DFT results

| compound | method | remark | result |
|---|---|---|---|
| Ge/In$_{0.1875}$Al$_{0.8125}$As$_{0.4375}$P$_{0.5625}$ interface on a (110) GaAs substrate | HSE06 with spin–orbit coupling | this method failed a lab check: barrier for electrons | CBO (In$_{0.1875}$Al$_{0.8125}$As$_{0.4375}$P$_{0.5625}$ relative to Ge) -0.00204 eV |
| GaAsSb (62.5% Sb)/AlAs interface on a (001) In$_{0.175}$Ga$_{0.825}$As substrate | HSE06 with spin–orbit coupling | - | CBO (AlAs relative to GaAs$_{0.375}$Sb$_{0.625}$) -0.107 eV; VBO (GaAs$_{0.375}$Sb$_{0.625}$ relative to AlAs) 1.28 eV; calculated band gap E$_{g}$ of GaAs$_{0.375}$Sb$_{0.625}$ 0.728 eV; calculated band gap E$_{g}$ of AlAs 1.90 eV |
| GaN/InAlN (6.25% In) interface on a (0001) In$_{0.0625}$Ga$_{0.9375}$N substrate | HSE06 with spin–orbit coupling | - | CBO (In$_{0.0625}$Al$_{0.9375}$N relative to GaN) 0.990 eV; calculated band gap E$_{g}$ of GaN 3.15 eV; calculated band gap E$_{g}$ of In$_{0.0625}$Al$_{0.9375}$N 4.59 eV |
| In$_{0.25}$Ga$_{0.75}$As$_{0.75}$Sb$_{0.25}$/In$_{0.25}$Al$_{0.625}$Ga$_{0.125}$As$_{0.375}$Sb$_{0.625}$ interface on a (001) GaAs$_{0.25}$Sb$_{0.75}$ substrate | HSE06 with spin–orbit coupling | - | CBO (In$_{0.25}$Al$_{0.625}$Ga$_{0.125}$As$_{0.375}$Sb$_{0.625}$ relative to In$_{0.25}$Ga$_{0.75}$As$_{0.75}$Sb$_{0.25}$) 0.895 eV; VBO (In$_{0.25}$Ga$_{0.75}$As$_{0.75}$Sb$_{0.25}$ relative to In$_{0.25}$Al$_{0.625}$Ga$_{0.125}$As$_{0.375}$Sb$_{0.625}$) 0.126 eV; calculated band gap E$_{g}$ of In$_{0.25}$Ga$_{0.75}$As$_{0.75}$Sb$_{0.25}$ 0.311 eV; calculated band gap E$_{g}$ of In$_{0.25}$Al$_{0.625}$Ga$_{0.125}$As$_{0.375}$Sb$_{0.625}$ 1.33 eV |